SevenNet-l3i5+D3(BJ) (machine-learned potential) run on KRbPdO2 (space group C2/m) finished: formation energy = -1.1 eV atom⁻¹
PET-MAD-S 1.6 (machine-learned potential) run on Cs2CdTe2 (space group Ibam) finished: formation energy = -1.1 eV atom⁻¹
DFT (r2SCAN) run on Sr2Ca2Mg2P2BiSb (space group Cm) finished: formation energy = -1.1 eV atom⁻¹
DFT (r2SCAN) run on ZrPt2Ni (space group P4/mmm) finished: formation energy = -0.9 eV atom⁻¹
r2SCAN+rVV10 run on Ag2Cu3Al2 (space group C2/m) finished: formation energy = -0.1 eV atom⁻¹
r2SCAN-L run on MgLa2GaN (space group P4/mmm) finished: formation energy = -0.8 eV atom⁻¹
DFT (LDA) run on CaSc2Se4 (space group I422) finished: formation energy = -1.5 eV atom⁻¹
revTPSS run on CaIrRuGe2 (space group I-4m2) finished: formation energy = -0.6 eV atom⁻¹
DFT (LDA) run on TiSnPt2S7Te (space group Cm) (remark: doubtful: it includes the strain energy of another functional's geometry) finished: formation energy = -0.7 eV atom⁻¹
hybrid DFT (HSE06) run on Ti3C2 (space group C2/m) (remark: doubtful: it includes the strain energy of another functional's geometry) finished: formation energy = -1.0 eV atom⁻¹
DFT (PBEsol) run on RhZnSn (space group F-43m) finished: formation energy = -0.3 eV atom⁻¹
DFT (PBEsol) run on NaLi3Be2TeS3 (space group Cm) finished: formation energy = -1.0 eV atom⁻¹
hybrid DFT (HSE06) run on Hf3Zr3Rh4Cu2 (space group I4/mmm) finished: formation energy = -0.7 eV atom⁻¹
mBEEF run on AuAg4 (space group I4/m) finished: formation energy = 0.0 eV atom⁻¹
r2SCAN+rVV10+SOC run on MgTlI3 (space group P21/m) finished: formation energy = -1.2 eV atom⁻¹
hybrid DFT (HSE06) run on Pb2Zn2S3Se (space group R3m) finished: formation energy = -0.6 eV atom⁻¹
vdW-DF-cx run on ScNaO2 (space group R-3m) finished: formation energy = -2.9 eV atom⁻¹
mBEEF run on MgNi2Al (space group P4/mmm) finished: formation energy = -0.5 eV atom⁻¹
RPA@r2SCAN run on Na2HfSeO6 (space group R-3) finished: formation energy = -2.0 eV atom⁻¹
DFT (r2SCAN) run on Pd4Al3 (space group Immm) finished: formation energy = -0.7 eV atom⁻¹
hybrid DFT (HSE06) run on Fe2SiGe (space group P4/mmm) finished: formation energy = 0.3 eV atom⁻¹
RPA@PBEsol run on TiPt2Ni (space group P4/mmm) (remark: doubtful: it includes the strain energy of another functional's geometry) finished: formation energy = -0.8 eV atom⁻¹
SevenNet-l3i5 (machine-learned potential) run on MoSTe (space group C2/m) (remark: doubtful: it includes the strain energy of another functional's geometry) finished: formation energy = -0.4 eV atom⁻¹
DFT (PBEsol) run on CdRhNiPb (space group F-43m) finished: formation energy = 0.1 eV atom⁻¹
DFT (PBEsol) run on CsCa4P2As (space group P4/mmm) finished: formation energy = -0.9 eV atom⁻¹
vdW-DF-C09 run on BaGa4Si3 (space group P4/mmm) finished: formation energy = -0.2 eV atom⁻¹
RPA@r2SCAN run on Zn2SCl2 (space group P-3m1) finished: formation energy = -1.1 eV atom⁻¹
hybrid DFT (HSE06) run on SrBa3S4 (space group P4/mmm) finished: formation energy = -2.3 eV atom⁻¹
r2SCAN-L run on Cr2WRh9 (space group P-3m1) (remark: doubtful: it includes the strain energy of another functional's geometry) finished: formation energy = -0.1 eV atom⁻¹
DFT (PBEsol) run on Ca2HfSe4 (space group I4/mmm) finished: formation energy = -1.4 eV atom⁻¹
DFT (PBEsol) run on Y4Pd3PtBi4 (space group P-43m) finished: formation energy = -1.0 eV atom⁻¹
DFT (r2SCAN) run on ScZrV2Bi2 (space group I4mm) finished: formation energy = -0.2 eV atom⁻¹